Calculations on the (010) surface of TiNb3Ga2 in Cmmm (13.0 Å film) with GGA-PBEsol yield a calculated band-gap energy of 0.00 eV.
With HSE06, we obtain for a (100)-oriented In3Pd2Mg2 surface in C2/m (film thickness 4.6 Å) a work function of 3.84 eV.
With GGA-PBEsol, we obtain for Si substituting for Al (site 1 of 4) in NiCu5Al4 in P3m1 (6.25% Si) a spin polarisation near the Fermi level of -7.40 % and a highest spin magnetic moment among all atomic sites of 0.173 μB.
With rVV10, we obtain for WNbS4 in P1 a DOS within ~0.4 eV of EF of 0.494 states/eV per atom.
With HSE06, we obtain for a (100)-cut slab of GaPd2Mn (~8 Å slab cut parallel to the {110} planes of the tetragonal parent structure) a calculated band-gap energy of 0.00 eV.
With HSE06, we obtain for a neutral Zn-on-Ru antisite in TiRuZn in I4mm (27-atom cell, from the pure elements) (remark: doubtful: it includes the strain energy of another functional's geometry) an E_form of 2.47 eV.
Calculations on Zn2RuLa4 in C2/m with BEEF-vdW yield a DOS within ~0.4 eV of EF of 0.954 states/eV per atom.
Calculations on a neutral Ge-on-Mn antisite defect (site 1 of 3) in Fe2Mn4GeSi in P-4m2 (vs. pure elements, 32 atoms/cell) with r2SCAN+rVV10 yield an E_form of 0.07 eV.
Calculations on Ba substituting for La in PdLaSi in P213 (25% Ba-doped) with SCAN+rVV10 (remark: doubtful: the average over energy may be far from the value at the Fermi level itself, and can even change the other way) yield a DOS within ~0.4 eV of EF of 0.511 states/eV per atom.
With r²SCAN, we obtain for a neutral Hf-on-Ru antisite defect in NiRuHfSi2 in I-4m2 (vs. pure elements, 25 atoms/cell) an E_form of 2.20 eV.
Calculations on a (100)-oriented Cu2YSi2 surface in I4/mmm (film thickness 5.9 Å) with HSE06 yield a work function of 4.19 eV.
Calculations on Mo substituting for Ti (6-fold site) in NiTi2 in Fd-3m (1 out of 16) with HSE06 yield a DOS within ~0.4 eV of EF of 0.619 states/eV per atom.
Calculations on N substituting for O (site 1 of 3) in silica in Pnnm (6.25% N-doped) with optB88-vdW yield a calculated widest band gap in the vicinity of the Fermi level of 4.713 eV and a calculated E_gap (HOMO-LUMO) of 0.717 eV. Measurements on undoped SiO2 (quartz, P3121) find a band gap of 9.0 eV (approximate).
With PBEsol+D3(BJ), we obtain for Zn8K4SrRb11Ge8 in Cm a calculated E_gap (HOMO-LUMO) of 0.000 eV.
With GGA-PBEsol, we obtain for Pt3MnSr2Si4 in P-4m2 a bulk elastic modulus of 98 GPa.
With r²SCAN, we obtain for neutral interstitial B in Bi3Y8SbTe4 in R-3m (vs. pure elements, 32 atoms/cell) an E_form of 2.49 eV.
Calculations on a nanosheet of SnPdSe4 in C2/m (2-layer) with r²SCAN yield an EA of 5.11 eV.
Calculations on Ti2PtSiGe in Pmc21 with GGA-PBEsol yield a volume of 15.0 Å3/atom.
Calculations on a (110)-oriented AlMnV4 surface in P4/mmm (film thickness 8.4 Å) with MS-B86bl yield a DOS within ~0.2 eV of EF of 1.021 states/eV per atom.
With r²SCAN, we obtain for Y5CS5 in C2/m an E_form of -2.13 eV/atom.
With HSE06, we obtain for a (010)-oriented Gd2B3C2 surface in Cmmm (film thickness 13.6 Å) a net magnetization of 2.07 μ_B/atom.
Calculations on the (010) surface of NbW4Mo in Amm2 (4.7 Å film) with GGA-PBEsol yield a work function of 4.13 eV.
With GGA-PBEsol, we obtain for a (001)-oriented ZrSi2O6 surface in C2/c (film thickness 10.2 Å) a γ_surf of 1.46 J m-2.
With r²SCAN, we obtain for Al12Re in Im-3 a cell length a of 7.481 Å, a density of 4.045 g/cc, an average distance from each atom to its closest neighbor of 2.698 Å and a minimum interatomic distance of 2.698 Å. As measured, it has a = 7.527 Å (WAl12 type) and a density of 3.97 g/cm³ (X-ray).
Calculations on SnPd5Ge in P4/mmm with GGA-PBEsol yield a DOS within ~0.4 eV of EF of 0.210 states/eV per atom.
Calculations on rubidium tin trichloride in Amm2 with HSE06 yield a calculated band-gap energy of 1.22 eV.
With GGA-PBEsol, we obtain for Al3Ag2CuY3 in P-62m an E_form of -0.47 eV/atom.
Calculations on Pb substituting for Bi in BiIn3Se6 in P21/m (1 in 4) with LDA (remark: doubtful: it includes the strain energy of another functional's geometry) yield a substitution energy E_sub of 0.29 eV.
With r2SCAN+rVV10, we obtain for a nanosheet of Mo3Nb2S7Se3 in Cm (layer number N = 1) (remark: doubtful) an EA of 5.88 eV.
Calculations on Cu substituting for Ag (site 3 of 3) in Ag6Zn6Sn in C2/m (1 in 12) with GGA-PBEsol yield a DOS within ~0.4 eV of EF of 0.266 states/eV per atom.
Calculations on Sb substituting for Te (site 3 of 4) in Cd5MgS2Te4 in P3m1 (1 out of 12) with HSE06 yield a calculated E_gap (HOMO-LUMO) of 0.000 eV.
Calculations on a neutral missing Sc atom in IrRuTaSc in F-43m (32 atoms/cell) with r²SCAN yield an average nearest-neighbor outward relaxation at the defect site of -0.031 Å and a largest host-atom relaxation distance of 0.085 Å.